Calculated properties

Within r2SCAN ΔSCF on r2SCAN+rVV10 geometries, a C atom (bonded to 3 H and Al, and to Zr of the surface) of intact adsorbed AlMe2Cl on pristine monoclinic ZrO2(-111) (surface coverage 0.75 nm⁻²) (remark: its lab check passed, but had no case like this) is found to have a C 1s BE (vs. E_vac of the adsorbate-free surface, one-point calibration to experiment) of 288.57 eV.

Within DFT (r2SCAN), P-4m2 GaAlAs2 with 6.8×10²⁰ S atoms/cm³ occupying 3.12% of the As positions (long-range-ordered alloy, regularly spaced neutral dopants, constrained to the pristine r2SCAN cell) (remark: not checked against measurements) is found to have a Δ_SOC(E_F − E_C) for the undoped host with rigid bands at the same electron concentration n of -0.001 eV.

complex formation in water (C3H4O4 + [WO2(C3H2O4)(OH)2]²⁻ → [WO2(C3H2O4)2]²⁻ + 2 H2O) (ligand, in any protonation state: malonate) was studied in r2SCAN-D4/SMD//B3LYP-D4 with no outer waters (remark: not checked against measurements, and ωB97M-V/SMD's mean absolute error on binding constants is 9.3 log units), where its log K at 25 °C equals 6.3.

Within HSE06 ΔSCF on r2SCAN+rVV10 geometries, a Cl atom (bonded to Si of the surface) of reacted TiCl4 (split into Cl3Ti (on Ge and Si) and Cl (on Si)) on bare Si0.5Ge0.5(100) in the p(2×2) buckled-dimer reconstruction (surface coverage 0.82 nm⁻²) (remark: not checked against measurements; one random arrangement of the alloy; other products may be lower) is found to have a Cl 2p3/2 core-level shift (CLS) from the line of Cl bound to Ti in gas-phase TiCl4 of -2.48 eV.

An O atom (neighbours Ga at 1.83 Å (which has 5 O), Ga at 1.90 Å (4 O), Zn at 1.99 Å (4 O); 1.79 Å from the defect) at an O vacancy with one H 3.9 Å away (charge -1; as H on metal; the missing O was bonded to 2 Ga and 2 Zn; the metals nearest to the vacant site are Ga at 1.4 Å, Ga at 1.7 Å, Ga at 2.1 Å, Ga at 3.0 Å and Ga at 3.6 Å) in amorphous Ga-Zn-O with Ga:Zn = 5:1 was studied in r2SCAN ΔSCF (remark: not checked against measurements; a learned potential made the glass; metals trap two of the electrons; without the cell's charged background, about 0.2 eV higher per unit of positive charge), where its O 1s core-level binding energy shift relative to the O average in the defect-free film equals -1.13 eV.

the gas-phase dissociative ionization e⁻ + Pt(MeCp)HMe2 → Pt(MeCp)HMe⁺ + CH3 + 2 e⁻ was studied in r2SCAN-D4//ωB97X-D3(BJ) (remark: not checked against measurements), where its thermodynamic energy threshold E_thr at 0 K equals 8.97 eV.

Within PBE0-D3(BJ) on r2SCAN+rVV10 geometries, the reaction Si-O + CH3OH → Si-OCH3 + H-O of one molecule with one Si-O bond in amorphous-phase La2Si2O7 (scission of a representative 1.66 Å bond, with 4 O around the attacked silicon and 2 Si subtending 118° at the leaving oxygen) (remark: the same calculation in r2SCAN+rVV10 missed its lab check on reaction energies; a learned potential made the glass; other bonds change too; the search is unsure in glasses with a metal) is found to have an E(product) − E(empty glass) − E(free molecule) of 0.84 eV.

The platinum–sulfur complex (PtSi–SSi) in silicon (charge 0, spin 1, about C3v symmetry, nucleus: Si with 4 Si at 2.36 Å, 7.7 Å from the atom with the most spin, mean of 6 alike) was studied in PBEsol on HSE06 geometries (remark: the ground state is unsure; a mean over unlike nuclei or directions; not a gapped ground state in this method; sensitive to the k-mesh; rough, as it's sensitive to the k-mesh; the isotropic part lacks core polarization), where its isotropic ²⁹Si hyperfine parameter A_iso equals -1.28 MHz and its ²⁹Si anisotropic HFCC A_aniso (A∥ = A_iso + 2A_aniso) equals -0.57 MHz.

Beryllium on the aluminum site (BeAl) in α-alumina (spin-1 center in the +1 charge state, symmetry close to C1) was studied in r2SCAN on HSE06 geometries, where its total aluminum spin population equals -0.04 electrons, its total beryllium spin population equals 0.00 electrons and its total oxygen spin population equals 2.04 electrons.

Within LDA on r2SCAN+rVV10 geometries, a free-standing (-111) slab of monoclinic (P21/c) Hf0.5Zr0.5O2 with 6 cation layers (Hf and Zr in alternate planes, with 2 H2O taken up on each face, doped with 2 La for Hf and 1 O vacancy per 44 Å² cell, dopants in the second cation layer at the face with the higher vacuum level before doping) (remark: not checked against measurements; sensitive to the arrangement of H) is found to have a vacuum-level offset relative to its undoped value (high-E_vac face minus low-E_vac face, labelled prior to doping) of -0.08 eV.

V_O + S near the interface of a-HfO2 on a-In2O3 (6.5 Å deep in a-In2O3, measured from interface 1) was studied in HISS (remark: one site in one model; a lower structure may be missing; not checked against measurements), where its binding energy E_b referenced to an isolated S atom, positive for a bound state, with the defect charge unchanged at +2 equals 2.55 eV, its binding energy with respect to atomic S (positive = exothermic binding) at E_F = E_V + E_g/2 of amorphous In2O3 equals 2.55 eV and its S binding energy with E_F at the conduction band edge of a-In2O3 (free-atom reference, positive = bound) equals 4.56 eV.

The reaction O-SiH3* + H2O → O-SiH2(OH)* + H2 (co-reactant's ligand exchange; following O-H* + SiH3(NiPr2) → O-SiH3* + HNiPr2; the grafted Si is bonded to two O of the surface) on hydroxylated monoclinic-phase HfO2(-111) at 2.3 terminal plus 2.3 bridging OH per nm² (lateral cell size 1.31 nm²) was studied in r2SCAN+rVV10 (remark: this method missed its lab check on barriers; a higher saddle may lie on the way; the barrier may be largely the molecule's release from another site), where its energy barrier relative to the adsorbed reactants equals 1.12 eV and its E_TS relative to the separated reactants equals -0.31 eV.

A Zn atom (bonded to 6 O; 3.24 Å from the defect) at an O vacancy holding one H (charge +1; as H on metal; the missing O was bonded to 1 In and 2 Ga; nearest metals Ga at 1.7 Å, Ga at 2.2 Å, In at 2.3 Å, In at 3.0 Å and Zn at 3.4 Å) in amorphous In-Ga-Zn oxide (In:Ga:Zn = 2:1:1) was studied in HSE06 on r2SCAN geometries (remark: such values missed their lab check; a learned potential made the glass), where its ⁶⁷Zn quadrupolar coupling constant C_Q equals 9.1 MHz.

Within r2SCAN+rVV10, the band of the C-C stretch of CH3 bonded to C (the 2nd highest in wavenumber of 3 such; 2 modes per cell) at the reacting site after the step Cu(acac)2 → Cu(acac)* + acac* on bare Ru(0001) (1.0 nm² cell) (remark: such values missed their lab check in r2SCAN+rVV10; the product may have lower forms) is found to have a harmonic vibrational frequency (intensity-weighted average) of 900 cm⁻¹ and a harmonic band position after H → D exchange of 796 cm⁻¹.

Within DFT (r2SCAN), Mo substituting for Si at the (114)[1-10] symmetric tilt grain boundary in C11b WSi2 (substituting on the most open Si site, one solute atom per 0.82 nm²) (remark: not checked against measurements; the solute relaxes over 1 Å off that site) is found to have a segregation energy from substitutional solution in the WSi2 bulk (negative when the solute is bound) of -2.71 eV.

The fluorine–fluorine complex (FO–FO) in rutile titanium dioxide (P4_2/mnm, tetragonal) (charge 0, spin 1, about C2 symmetry, nucleus: O with 3 Ti at 1.87 to 2.03 Å, 2.03 Å from the atom with the most spin, mean of 2 alike) was studied in hybrid DFT (HSE06), where its smallest-magnitude principal value of the ¹⁷O hyperfine tensor equals 0.29 MHz, its intermediate-magnitude principal value of the ¹⁷O hyperfine tensor equals 3.91 MHz, its oxygen-17 hyperfine interaction tensor eigenvalue farthest from zero equals 4.82 MHz and its core-polarization contribution to the ¹⁷O isotropic hyperfine coupling constant equals -0.61 MHz.

H_i defect in amorphous In-Sn oxide, cation ratio In:Sn = 9:1 (153-atom model no. 2) was studied in HISS (remark: a learned potential made the glass; the activation energy is too high, to judge by measurements on In-Ga-Zn oxides), where its long-range diffusion barrier relative to the most stable site, q = +1 equals 1.11 eV.

Within DFT (r2SCAN), lithium diffusion via vacancies in tantalum nitride (P-62m, hexagonal) (substituting for Ta, as a complex with a vacant Ta site) (remark: a structure wasn't relaxed in its final electronic state) is found to have a net Bader charge of the Li atom in the transition state of 0.89 e, a magnetic moment of Li at the transition state of 0 μB, a transition-state relaxation volume of 3.6 Å³, a minimum Li-N distance at the transition state of 2.19 Å and a minimum Li-Ta distance at the transition state of 2.84 Å.

Within HISS, antimony on the nitrogen site (SbN) in aluminum nitride (total spin moment of 1 μB in the +5 charge state and 0 μB in the +4 charge state, with a metastable structure in the +4 charge state) (remark: one charge is never the lowest (negative U); the spin is unsure; an unsure charge correction) is found to have a total mass-weighted distortion ΔQ (+5/+4) of 7.41 amu^½ Å and a largest atomic displacement between the +5 and +4 charge states of 0.70 Å.

InGaZnO4 (R3m) with Ta on 4% of the In sites (4.9×10²⁰ cm⁻³) (crystal with Ga and Zn in separate layers, periodic array of neutral dopants, at the undoped r2SCAN lattice, no spin-orbit coupling) was studied in LAK on r2SCAN geometries (remark: the same calculation in HSE06 missed its lab check), where its calculated E_g(charged) − E_g(neutral) for the undoped host with as many extra electrons in jellium equals 0.012 eV, its optical bandgap increase of the undoped host with as many excess electrons in a homogeneous neutralizing background equals 1.133 eV, its electron effective mass from the plasma frequency (undoped host in jellium, same n) equals 0.415 m0 and its unscreened ω_p of the jellium-compensated pristine host at equal electron concentration equals 1.81 eV.

Within DD-PBE0 on HSE06 geometries, the strontium–tantalum complex (SrHf–TaHf) in HZO (Pc, monoclinic) (polar orthorhombic phase, Hf and Zr in alternate (001) planes, charge 0, spin 1/2, about C1 symmetry, nucleus: O with 2 Hf at 2.03 to 2.14 Å and 1 Zr at 2.16 Å, 4.56 Å from the atom with the most spin) (remark: this charge is never the stable one) is found to have an isotropic hyperfine interaction with the oxygen-17 nucleus of -2.89 MHz, a ¹⁷O anisotropic HFCC A_aniso (A∥ = A_iso + 2A_aniso) of -3.25 MHz, a ¹⁷O C_Q of 1.50 MHz and a Voronoi spin population of the atom of 0.018 electrons.

A C atom (in CO; bonded to O, and to 4 Ta of the surface) of reacted W(CO)6 (split into C5O5W (on Ta) and CO (on Ta)) on adsorbate-free Ta (110) facet (surface coverage 0.81 nm⁻²) was studied in r2SCAN ΔSCF on r2SCAN+rVV10 geometries (remark: its lab check passed, but had no case like this; other products may be lower), where its C 1s binding energy (referenced to the Fermi level, calibrated to one measured line) equals 284.08 eV.

Within DFT (r2SCAN), the chlorine–oxygen complex (Cl_C–O_i) in 4H-silicon carbide (4H polytype, charge 0, Cs symmetry, local vibrational mode: the only one found about its light atoms) is found to have a harmonic wavenumber shift Δν on substituting ¹⁸O for ¹⁶O at the defect's oxygen site of -23.9 cm⁻¹.

Within RPBE on r2SCAN geometries, Pt migration by the vacancy mechanism in NiSi (Pnma) (starting from Pt on Si's site and a vacancy of Si, whose lowest pair has Pt moved to Ni's site, axes b < a < c) (remark: not checked against measurements; activation energies built on it missed their lab check) is found to have an E_m along [010] of 1.34 eV, an upper bound on the migration barrier for three-dimensional diffusion of 1.74 eV and an energy of the highest solute–vacancy exchange transition state above the lowest-energy solute–vacancy pair of 1.34 eV.